DFT results

According to PBEsol, the (010) face of ScSbTe (Pnma) (8.1 Å film) has a work function of 4.54 eV.

At the rVV10 level, a 2D slab of YGaI (P-3m1) (2 layers) shows a work function of 4.26 eV.

According to r2SCAN+SOC, a neutral La vacancy (next to 4 S, 1 Se and 4 Te) in a sheet of La2SeSTe4 (32-atom cell) (remark: doubtful) has a work function of 5.29 eV.

At the HSE06 level, the (101) face of Ag4Zn5Al (P4/mmm) (11.0 Å film) shows a work function of 4.17 eV.